| crystal | space group | case | method | typical nearest-neighbor distance d(Ag–Ag) [Å] | typical distance d(Ag–Ta) to the closest Ta atom [Å] | typical nearest-neighbor distance d(Ta–Ta) [Å] |
|---|---|---|---|---|---|---|
| tantalum (Ta) | Im-3m | randomly distributed Ag_Ta substitutional defects, 12.0 defects per 100 lattice sites | PBEsol | 3.12 | 2.83 | 2.78 |